- zinc blende GaN doped with 25% Sc on the cation sites, σ = 0, single SQS configuration, Ga36Sc12N48: HSE06 on r2SCAN+rVV10 geometries (remark: not checked against measurements) energy difference from the wurtzite phase, E − E_wurtzite 21.7 meV per formula unit
- layered hexagonal Al0.75Sc0.25N (layers constrained to be planar) co-doped with 8.33% Hf on the cation sublattice and 8.33% C on the anion sublattice, σ = 0, single SQS configuration, Al32Sc12Hf4C4N44: DFT (r2SCAN) (remark: not checked against measurements) energy difference from the wurtzite phase, E − E_wurtzite 106.5 meV per formula unit